Calculations on ABC-type thermal Ir ALD on Ir(211) (A = Ir(hfac)(CO)2, B = O2, C = H2) (doses: 10 Pa for 2 s then 100 Pa for 10 s then 100 Pa for 10 s, with 5 s purges, hfac: hexafluoroacetylacetonate) with a mean-field microkinetic model on rev-vdW-DF2 (worse than guessing on published processes) (remark: this model missed its lab check; every site acts as a step edge in the model; the precursor already loosens a ligand as it lands; the model has no sink for the precursor's carbon, so any that stays limits growth; self-limited growth) yield a net growth per cycle of iridium at a deposition temperature of 300 °C of 4.3 atoms/nm².